DFT results

RPBE + transition-state theory with a kT/h prefactor run on regular B-N bond near the interface of h-BN on monolayer MoS2, 1.8 Å into the h-BN from interface 1, total charge 0, reaction: among the atoms of B-N + H2, a step that breaks H-H and forms B-H and N-H (remark: one path at one site in one model; a more direct path may be much lower; an end point may not be fully relaxed; may include a change elsewhere in the stack; not checked against measurements) finished: log10 kf (kf in s⁻¹, ZPE-corrected) at 125 °C = -8.4, log10 kf (kf in s⁻¹, ZPE-corrected) at 400 °C = 0.5, decadic logarithm of the ZPVE-corrected rate constant of the reverse reaction in s⁻¹ at 125 °C = 8.0, decadic logarithm of the ZPVE-corrected rate constant of the reverse reaction in s⁻¹ at 400 °C = 10.2
r2SCAN+rVV10//rev-vdW-DF2 run on reaction Ru(C6H6)(chd)* → Ru(cyclo[CH2CHCHCHCHCH])(C6H6)* + H* on Ru(0001) precovered with 7.5 NH per nm², 1.59 nm² cell, chd: 1,3-cyclohexadiene (remark: the same calculation in rev-vdW-DF2 missed its lab check on clean surfaces' barriers) finished: activation energy from the adsorbed reactant = 0.85 eV
r2SCAN-D4/SMD//B3LYP-D4 with no outer waters run on conversion of [Pd(H2O)4]²⁺ to dissolved [Pd(C3H2O4)(H2O)2] in water with uptake of one C3H2O4²⁻ and loss of 2 H2O, ligand, in any protonation state: malonate (remark: the same calculation in ωB97M-V/SMD missed its lab check; the method's mean absolute error on like measurements is 8.8 log units) finished: log10 of the complex formation constant at 25 °C = 28.5
GGA-PBEsol run on Mo/Mo via interface, bcc (110) on both sides, with 3.6 Si atoms/nm² at the interface, stacking from bottom to top, close-packed rows parallel (remark: the same calculation in r2SCAN missed its lab check; an idealized interface; the parted faces rebuild) finished: work of separation at the weakest cut = 5.66 J m-2